* UNi2Si2 (space group I4/mmm, No. 139): r²SCAN mass per unit volume 9.15 g cm⁻³, formation energy with respect to competing phases -87 meV/atom, cohesive energy per atom 5.52 eV atom⁻¹, N(E_F) 0.56 per eV per atom
* Y2InGe2 (space group P4/mbm): r²SCAN mass per unit volume 6.38 g cm⁻³, formation energy with respect to competing phases -1 meV/atom, cohesive energy per atom 4.49 eV atom⁻¹, N(E_F) 0.45 per eV per atom
* LiCrTiO4 (space group Imma): r²SCAN mass per unit volume 3.97 g cm⁻³, formation energy with respect to competing phases -7 meV/atom, cohesive energy per atom 5.84 eV atom⁻¹
* Sc2Se5O13 (space group P-1, No. 2): r²SCAN mass per unit volume 4.15 g cm⁻³, formation energy with respect to competing phases 0 meV/atom, cohesive energy per atom 4.45 eV atom⁻¹
* normal spinel magnesium indium sulfide: r²SCAN+rVV10 mass per unit volume 4.07 g cm⁻³, formation energy with respect to competing phases -10 meV/atom, cohesive energy per atom 3.83 eV atom⁻¹; vs experiment: density = 4.132 g/cm³ (spinel, X-ray density)
* Ag16Be8Sn8CTe32 (space group P1, No. 1), spin polarisation off: r²SCAN+rVV10 mass per unit volume 5.96 g cm⁻³, cohesive energy per atom 3.14 eV atom⁻¹, N(E_F) 0.05 per eV per atom
* Sn3Te4 (space group R-3m, No. 166): r²SCAN mass per unit volume 6.27 g cm⁻³, formation energy with respect to competing phases -2 meV/atom, cohesive energy per atom 2.91 eV atom⁻¹, N(E_F) 0.51 per eV per atom
* Ti16AlSi31 (space group C2): r²SCAN mass per unit volume 4.10 g cm⁻³, formation energy with respect to competing phases 34 meV/atom, cohesive energy per atom 5.17 eV atom⁻¹, N(E_F) 0.37 per eV per atom